Calculated properties

Q: What does PET-OMat-S+D3(BJ) (machine-learned potential) give for a sheet of CdCl2 (two layers, parallel, Cl over Cd)?
A: The interlayer binding energy Eb of the two sheets is 0.183 J/m².

Q: What does PBE+D3(BJ) give for Hf₂S₂TeSe (P3m1)?
A: The unit-cell parameter a is 3.692 Å, the unit-cell parameter c is 24.38 Å, the crystal density is 7.242 g/cm3, the average nearest-neighbor distance is 2.617 Å and the mean Hf–neighbor distance (3 nearest neighbors) is 2.537 Å.